Pd6SiB (Pmc21) by r²SCAN → net moment 0.0 μB/atom
La3MoO6 (C2/m) by r²SCAN → net moment 0.0 μB/atom
tetragonal Ga2C (I-4m2) by r²SCAN → net moment 0.0 μB/atom
monoclinic BaAlSn3 (Cm) by r²SCAN → net moment 0.0 μB/atom
monoclinic GeIrF8 (Cc) by r²SCAN+rVV10 (remark: the magnetic order is undecided) → net moment 0.0 μB/atom
tetragonal Fe13Co2Rh5 (I4/mmm) by r²SCAN → net moment 2.3 μB/atom
LiAsSe2 (Cc) by r²SCAN+rVV10 → net moment 0.0 μB/atom
monoclinic YScMnNiIr (P2_1/m) by r²SCAN → net moment 0.0 μB/atom
tetragonal VWCu2 (I4/mmm) by r²SCAN → net moment 0.0 μB/atom
Fe3Si4O12 (P1) by r²SCAN+U+rVV10 (remark: the magnetic order is undecided) → net moment 0.2 μB/atom
orthorhombic CuSbSe2 (Cmc2_1) by r²SCAN → net moment 0.0 μB/atom
orthorhombic MgInSi (Cmcm) by r²SCAN → net moment 0.0 μB/atom
MgHg2CoTe4 (I-42m) by r²SCAN → net moment 0.0 μB/atom
trigonal Re2Mn2C (P-3m1) by r²SCAN → net moment 0.0 μB/atom
monoclinic BeSc2SiN4 (P2_1) by r²SCAN → net moment 0.0 μB/atom
ScAg3GaBi3 (Pm) by r²SCAN+rVV10 → net moment 0.0 μB/atom
tetragonal CaNi2Si2 (I4/mmm) by r²SCAN → net moment 0.0 μB/atom
monoclinic Fe3InO6 (Pc) by r²SCAN → net moment 0.0 μB/atom
rhombohedral ZnGeSb2 (R3m) by r²SCAN+D4 → net moment 0.0 μB/atom
rhombohedral BaNi2SiO6 (R-3m) by r²SCAN+U (remark: the magnetic order is undecided) → net moment 0.0 μB/atom
monoclinic Mg3O2(TeO3) (P2_1) by r²SCAN+rVV10 → net moment 0.0 μB/atom
monoclinic K5TiVOF12 (Cm) by r²SCAN → net moment 0.0 μB/atom
triclinic Cr4O7 (P-1) by r²SCAN+U → net moment 0.9 μB/atom
trigonal LiMgCr6GaC3 (P3m1) by r²SCAN → net moment 0.0 μB/atom
tetragonal VSe2O6 (P4cc) by r²SCAN+U+rVV10 (remark: the magnetic order is undecided) → net moment 0.1 μB/atom
orthorhombic MgTaN2 (Cmcm) by r²SCAN → net moment 0.0 μB/atom
cubic ScMoN2 (F-43m) by r²SCAN → net moment 0.0 μB/atom
monoclinic RuWO5 (P2_1/c) by r²SCAN+rVV10 → net moment 0.0 μB/atom
cubic BaSrAlTaO6 (F-43m) by HSE → net moment 0.0 μB/atom
trigonal Cu3Co4O7 (P3m1) by r²SCAN+U → net moment 0.0 μB/atom
RbMo3Se3 (P63/m) by r²SCAN+rVV10 → net moment 0.0 μB/atom
InAlNbSe5 (P1) by r²SCAN+rVV10 (remark: the magnetic order is undecided) → net moment 0.1 μB/atom